Simulation summary

Q: What does DFT (r2SCAN) give for Ni7SiAs2P2 in I4/mmm?
A: The volume is 13 Å³/atom.

Task: estimate the r2SCAN+rVV10 result for La8As4P3S in R-3m.
Answer: volume 28 Å³/atom